Computed values

GGA-PBE run on Ge2InBiTe5 (P3m1) finished: density of states within about 0.2 eV of the Fermi energy = 0.313 states/eV per atom
GGA-PBE run on trigonal LaLuO3 (P3m1, trigonal), +1% (0001) biaxial strain finished: E_strain = 1.977 meV per atom, average in-plane stress (σ_xx + σ_yy)/2 (tensile > 0) = 2.274 GPa